Simulation summary

We ran PBEsol on rescaled r²SCAN geometries on a free-standing [110] nanowire (d = 0.48 nm) of osmium monosilicide in Pm-3m (periodic Os3Si3 cell of 6 atoms, current parallel to the wire, at 300 K) (remark: not checked against measurements; partly reconstructed from the ideal cut; gapped, so only thermal carriers conduct and the value is very unsure) and found that its conductance in the ballistic limit is 0.393 G₀, its Sharvin conductance per unit cross section GSh/A is 0.166 ×10¹⁵ S/m², its ballistic conductance per unit area normalised by its bulk value is 0.353 and its (σ/τ)/(σ/τ)_bulk at equal constant τ is 0.0534.
When an Au_Si center in zinc-blende Si0.5Ge0.5 (an ordered alloy, charge +1, spin 1, about C1 symmetry, nucleus: Au with 4 Ge at 2.49 to 2.53 Å, part of the defect and with the most spin) is calculated with r²SCAN on HSE06 geometries (remark: transition-metal guests' couplings missed their lab check; the ground state is unsure; the orbital term is left out, and may be large), the ¹⁹⁷Au isotropic hyperfine coupling constant is -36.6 MHz and the dipolar part T of the ¹⁹⁷Au hyperfine coupling (A∥ = a_iso + 2T) is -6.85 MHz.
We ran TASK on r²SCAN+rVV10 geometries on Sb-doped 2H-MoTe2 (P63/mmc) with 2.08% of Te sites substituted (5.4×10²⁰ cm⁻³) (layered crystal in bulk form, neutral dopant superlattice, r2SCAN+rVV10 cell parameters of the undoped host, SOC excluded) (remark: not checked against measurements; the sampled k-points may miss some valleys) and found that its distance of EF below the VB edge (undoped host, equal number of holes, jellium countercharge) is 0.131 eV.
When interstitial H in non-crystalline Ga-Sn oxide of metal ratio Ga:Sn = 1:1 is calculated with DFT-r2SCAN (remark: a learned potential made the glass; not checked against measurements; the RPA puts such levels lower in energy), the standard deviation of ε(+1/-1) across sites (hydride only for q = -1) is 0.22 eV.
We ran rev-vdW-DF2 on an ordered monolayer of the thiol C11H24OS (R-SH → RS* + ½ H2, R = 11-hydroxyundecyl) on (111) face of bare aluminum (molecules packed at 4.15 per nm², 2 to a cell) (remark: this kind of calculation missed its lab check; such tilts were far too large) and found that its average tilt of the tails away from the perpendicular to the surface is 42.5 degrees.
When the Rh_Ni defect at a site 1.7 Å under the (100) surface of ferromagnetically ordered Ni is calculated with rev-vdW-DF2, the h_Rh above the clean-surface top atomic plane is -1.63 Å, the distance of Rh from the ideal lattice position is 0.06 Å, the closest rhodium–nickel contact distance is 2.47 Å, the Bader effective charge of Rh is -0.23 e, the Δm of the slab is 0.2 μ_B and the max. host atom displacement is 0.09 Å.
When a shorted capacitor of polar (Pca21) Hf0.5Zr0.5O2 (001) on Ti-ended TiN(111) and under Ta(110) (8 cation planes thick, ordered alloy, rock-salt TiN and bcc Ta strained to fit the film, abrupt single-domain model, polarization counted from cubic fluorite, polarized away from the top interface, planes counted from the interface that the polarization points away from) is calculated with r²SCAN+rVV10 (remark: not checked against measurements; the film became distorted at an interface), the average atoms-in-molecules (AIM) charge per cation in cation layer 1 is 2.34 e, the average atoms-in-molecules (AIM) charge per cation in cation layer 2 is 2.67 e, the average atoms-in-molecules (AIM) charge per cation in cation layer 3 is 2.67 e, the average atoms-in-molecules (AIM) charge per cation in cation layer 4 is 2.67 e, the average atoms-in-molecules (AIM) charge per cation in cation layer 5 is 2.67 e and the average atoms-in-molecules (AIM) charge per cation in cation layer 6 is 2.64 e.
We ran HSE06 on r²SCAN geometries on an O atom (neighbours In at 2.08 Å (which has 5 O), In at 2.11 Å (5 O), In at 2.18 Å (6 O); 2.24 Å from the defect) at an O vacancy (charge +2; the missing O was bonded to 3 In; nearest metals In at 2.2 Å, In at 2.3 Å, In at 2.5 Å, In at 3.4 Å and In at 3.4 Å) in a-InGaO (In:Ga = 2:1) (remark: such values missed their lab check; a learned potential made the glass) and found that its electric quadrupole coupling constant C_Q of the O-17 nucleus is 5.76 MHz and its quadrupole asymmetry parameter η is 0.30.